r²SCAN+rVV10 predicts that a Si<sub>i</sub> center in GaAlSb<sub>2</sub> (P-4m2, #115) (ordered phase of the alloy) has a Bader charge of the Si atom in charge state +2 of 0.09 e, a Bader charge of the Si atom in charge state 0 of -0.14 e and a Bader charge of the Si atom in charge state -1 of -0.85 e.